Simulation summary

| Crystal | Case | Functional | Remark | Result |
|---|---|---|---|---|
| amorphous InGaZnO4 | O atom (neighbours Ga at 1.90 Å (which has 4 O), In at 2.24 Å (5 O), In at 2.25 Å (6 O), In at 2.37 Å (5 O)), melt-quench model no. 3, without defects, 1 eV smearing, energy calibration from the experimental ZnO peak position | r2SCAN with half a core hole | not checked against measurements; a learned potential made the glass | peak cross-section of the O K-edge absorption (1st of 3 peaks) 1.13 Mb; peak cross-section of the O K-edge absorption (2nd of 3 peaks) 1.01 Mb; peak cross-section of the O K-edge absorption (3rd of 3 peaks) 0.37 Mb |
| amorphous InGaZnO_x (In/Ga/Zn molar ratio 5/1/6) | O atom (of a hydroxyl; neighbours Zn at 2.10 Å (which has 4 O), In at 2.25 Å (6 O), In at 2.32 Å (6 O); H at 0.973 Å; 0.97 Å from the defect) at interstitial H (charge +1; as a hydroxyl; nearest metals Zn at 2.3 Å, Zn at 2.5 Å, In at 2.5 Å, In at 2.7 Å and In at 2.9 Å), 1 eV line broadening, absolute energy scale set by the measured peak of ZnO | LAK with a full core hole on r2SCAN geometries | not checked against measurements; a learned potential made the glass | peak cross-section of the O K-edge absorption (1st of 2 peaks) 1.34 Mb; peak cross-section of the O K-edge absorption (2nd of 2 peaks) 1.10 Mb |
| amorphous Ga2O3 | O atom (neighbours Ga at 1.88 Å (which has 5 O), Ga at 1.91 Å (5 O), Ga at 1.99 Å (5 O)), melt-quench model no. 1, without defects, 1 eV smearing, energy calibration from the experimental ZnO peak position | LAK with a full core hole on r2SCAN geometries | not checked against measurements; a learned potential made the glass | peak cross-section of the O K-edge absorption (1st of 4 peaks) 0.98 Mb; peak cross-section of the O K-edge absorption (2nd of 4 peaks) 0.72 Mb; peak cross-section of the O K-edge absorption (3rd of 4 peaks) 0.99 Mb; peak cross-section of the O K-edge absorption (4th of 4 peaks) 0.39 Mb |